First-principles data

## MgVO2 in I41/amd
r²SCAN+U results
formation energy: -2.58 eV/atom

## Rb2GeF6 (rubidium hexafluorogermanate) in Cc
DFT (r2SCAN) results
electronic permittivity by r2SCAN: 1.90

## VSiSe3 in R-3
r²SCAN+rVV10 results
density: 4.74 g/cm³
energy above competing phases: 27 meV/atom
cohesive energy: 4.29 eV/atom

## Sr6BiFe(BO3)6 in R-3
r²SCAN+U results
calculated least direct gap: 2.42 eV
calculated band gap with spin-orbit coupling: 2.34 eV